Simulation summary

Task: estimate the r²SCAN result for intermetallic Mg₈AgAu₂ in C2/m, monoclinic.
Answer: ε2 at 0.5 eV excluding the intraband (Drude) term 135, ε2 at 0.75 eV excluding the intraband (Drude) term 76, ε2 at 1 eV excluding the intraband (Drude) term 50, ε2 at 1.25 eV excluding the intraband (Drude) term 35, ε2 at 1.5 eV excluding the intraband (Drude) term 25 and ε2 at 2 eV excluding the intraband (Drude) term 13

Task: estimate the r²SCAN result for intermetallic ZrCuZn₃ in P2₁/m, monoclinic.
Answer: ε2 at 3 eV excluding the intraband (Drude) term 15 and ε2 at 5 eV excluding the intraband (Drude) term 10

Q: What does r²SCAN give for calcium iridium silicide (CaIrSi₂) in Cmcm, orthorhombic?
A: The ε2 at 0.5 eV excluding the intraband (Drude) term is 39, the ε2 at 0.75 eV excluding the intraband (Drude) term is 24, the ε2 at 1 eV excluding the intraband (Drude) term is 23, the ε2 at 1.25 eV excluding the intraband (Drude) term is 16, the ε2 at 1.5 eV excluding the intraband (Drude) term is 14 and the ε2 at 2 eV excluding the intraband (Drude) term is 9.2.

Q: What does r²SCAN give for intermetallic NbFeCoIn in F-43m, cubic?
A: The ε2 at 3 eV excluding the intraband (Drude) term is 23 and the ε2 at 5 eV excluding the intraband (Drude) term is 8.3.